First-principles data

AuAlS2 (001) surface (space group C2/c), 11.7 Å thin film / HSE12s / computed minimum direct energy gap: 2.784 eV
Sr2Ag3ZnAl4 (space group C222), Ag-site Mg (4-fold site), 1 of 9 replaced / r²SCAN+SOC / N(E) within ~0.4 eV of E_F: 0.435 states/eV per atom